First-principles data

- reaction CN* → C* + N* on Rh(111) precovered with 5.0 CH3C per nm², slab area 1.01 × 10⁻¹⁴ cm² per cell: RPBE//rev-vdW-DF2 (remark: the barrier may be too low, as DFT didn't follow the whole path) activation energy from the adsorbed reactant 2.17 eV, Ea of the reverse step, with the products adsorbed apart as the reference 1.89 eV, difference in gas-referenced transition-state energy between the covered and clean surfaces (covered − clean) 0.54 eV
- the reaction acac* → CH3C(CH)O* + CH3CO* on Mo(110), acac: acetylacetonate: optB88-vdW//rev-vdW-DF2 (remark: the same calculation in rev-vdW-DF2 missed its lab check) activation energy from the adsorbed reactant 0.49 eV